DFT results

HSE06 predicts that the (010) surface of FePt3Ga (C2/c) (7.2 Å film) (remark: doubtful) has a density of states N(E) averaged over approximately EF ± 0.2 eV of 0.333 states/eV per atom and a degree of spin polarisation around EF of -25.33 %.
HSE06 gives the (11-20) surface of trigonal In2Al2PAs3 (P3m1) (10.3-Å-thick slab) an E_vac − E_CBM of 3.6 eV.
HSEsol predicts that the (1 1 0) surface of tetragonal intermetallic CrNi5Zn4 (P4/mmm) (7.3-Å-thick slab) (remark: doubtful: it includes the strain energy of another functional's geometry) has a surface energy of 2.0 J/m^2.
r2SCAN predicts that a neutral Mg vacancy in Mg2AuAg (P4/mmm) (32-atom cell, from the pure elements) has a ΔEf of 1.6 eV.
PBEsol predicts that tungsten-site molybdenum (Mo_W) (next to 6 Si, 2 Ti and 4 W) in orthorhombic W2Ti3V3Si8 (tungsten titanium vanadium silicide) (Pmm2) (1/4 substitution) has a substitution energy E_sub of -0.4 eV.
HSE06 gives tellurium-site iodine (ITe) (site 1 of 2) in rhombohedral Y8BTe4Se3 (R-3m) (1/8 substitution) a substitution energy E_sub of 0.7 eV.
HSE06 gives boron-site gallium (GaB) in tusionite (MnB2SnO6) (1/8 substitution) a calculated largest energy gap near the Fermi level of 3.503 eV, a calculated electronic gap between occupied and empty levels of 3.503 eV, a total spin magnetic moment of the cell of 20 μB and a maximum local spin moment of 4.523 μB.
HSE06 predicts that trigonal In8P3As5 (P3m1) has a calculated largest energy gap near the Fermi level of 0.686 eV and a calculated electronic gap between occupied and empty levels of 0.686 eV.
r2SCAN predicts that oxygen-site boron (BO) in tetragonal La2Y2Ge2O (I4/mmm) (1/5 substitution) has an a-axis length of 4.634 Å, a lattice parameter c of 16.28 Å, an average distance from the impurity site to the 4 nearest atoms of 2.381 Å and a volume change per atom of 2.214 %.
r2SCAN predicts that tetragonal intermetallic Sc4PdGa3 (P4/mmm) has a ΔEf of -0.7 eV/atom.
HSE06 gives the (1 1 0) surface of tetragonal intermetallic HfPt2Au (P4/mmm) (4.9-Å-thick slab) (remark: doubtful) a density of states N(E) averaged over approximately EF ± 0.2 eV of 0.323 states/eV per atom.
HSE06 predicts that tin-site antimony (SbSn) in rhombohedral intermetallic Sr4HgSn2 (R-3m) (1/8 substitution) (remark: doubtful: the cell isn't fully relaxed) has a total spin magnetic moment of the cell of 1 μB and a maximum local spin moment of 0.050 μB.
r2SCAN gives iridium-site iron (FeIr) (site 2 of 2) in cubic intermetallic Ti6Ir7Al16 (Fm-3m) (1/7 substitution) an a-axis length of 12.05 Å, an average distance from the impurity site to the 8 nearest atoms of 2.532 Å and a volume change per atom of -0.836 %.
HSE06 predicts that the (010) surface of NbPdSi (Pnma) (5.6 Å film) has a vacuum work function of 4.4 eV.
PBEsol predicts that rhombohedral In5P3As2 (R-3m) has a density of states N(E) averaged over approximately EF ± 0.2 eV of 0.476 states/eV per atom, a GH of 33.68 GPa, a Young's modulus E in the Hill approximation of 88.41 GPa, a stiffness matrix element C11 of 122.9 GPa, a stiffness matrix element C12 of 51.83 GPa and a stiffness matrix element C13 of 62.93 GPa.
PBEsol gives a neutral antimony antisite on the bismuth site (SbBi) in monoclinic BaZnBiSb (barium zinc bismuth antimonide) (C2/m) (cell size N_atoms = 32) a density of states N(E) averaged over approximately EF ± 0.4 eV of 0.246 states/eV per atom.